Task: estimate the DFT (r2SCAN) result for Sc2TiFeRu4 (I41/amd).
Answer: volumetric mass density 8.32 g/cm³, energy of cohesion 5.77 eV atom⁻¹ and total density of states (TDOS) at EF 0.527 per eV per atom

Q: What does DFT (r2SCAN) give for LiNbO3-type PbZnO3 (R3c)?
A: The volumetric mass density is 8.72 g/cm³, the formation energy with respect to competing phases is 11 meV per atom and the energy of cohesion is 3.78 eV atom⁻¹.

Task: estimate the r2SCAN+rVV10 result for Co3VSe4 (R3m).
Answer: volumetric mass density 5.58 g/cm³, formation energy with respect to competing phases 54 meV per atom and energy of cohesion 4.29 eV atom⁻¹

Task: estimate the r2SCAN+rVV10 result for TlLuS2 (R3m).
Answer: volumetric mass density 7.47 g/cm³, formation energy with respect to competing phases 17 meV per atom and energy of cohesion 4.95 eV atom⁻¹

Task: estimate the DFT (r2SCAN) result for Zr5Ga3 (P63/mcm).
Answer: volumetric mass density 6.76 g/cm³, formation energy with respect to competing phases 4 meV per atom, energy of cohesion 5.20 eV atom⁻¹ and total density of states (TDOS) at EF 0.63 per eV per atom

Q: What does DFT (r2SCAN) give for BaTiFeAs2 (P42/mmc)?
A: The volumetric mass density is 5.80 g/cm³, the formation energy with respect to competing phases is 12 meV per atom, the energy of cohesion is 4.38 eV atom⁻¹ and the total density of states (TDOS) at EF is 0.37 per eV per atom.

Q: What does r2SCAN+U give for CoFeF6 (P-1)?
A: The volumetric mass density is 3.75 g/cm³ and the formation energy with respect to competing phases is 5 meV per atom.

Task: estimate the r2SCAN+U result for CrMoF6 (R-3).
Answer: volumetric mass density 4.23 g/cm³ and formation energy with respect to competing phases -6 meV per atom

Task: estimate the DFT (r2SCAN) result for NpMnB4 (Cmmm).
Answer: volumetric mass density 9.50 g/cm³, formation energy with respect to competing phases -11 meV per atom, energy of cohesion 5.97 eV atom⁻¹ and total density of states (TDOS) at EF 0.32 per eV per atom

Q: What does DFT (r2SCAN) give for Cs2CuSb (P42/m)?
A: The volumetric mass density is 4.53 g/cm³, the formation energy with respect to competing phases is 46 meV per atom and the energy of cohesion is 2.34 eV atom⁻¹.

Task: estimate the DFT (PBE) result for YAl3Si (P3m1).
Answer: volumetric mass density 3.10 g/cm³, energy of cohesion 4.02 eV atom⁻¹ and total density of states (TDOS) at EF 0.30 per eV per atom

Q: What does DFT (r2SCAN) give for LaNi5 (F-43m)?
A: The volumetric mass density is 8.56 g/cm³, the formation energy with respect to competing phases is 198 meV per atom, the energy of cohesion is 4.57 eV atom⁻¹ and the total density of states (TDOS) at EF is 1.24 per eV per atom.
Experiment gives LaNi5 (CaCu5 type, P6/mmm) a density of 8.3 g/cm³ (X-ray density from lattice constants).